At the DFT-r2SCAN level, CGa$_{2}$Ta$_{3}$ (P4$_{1}$32, No. 213) shows a ΔE$_{f}$ of -0.45 eV per atom.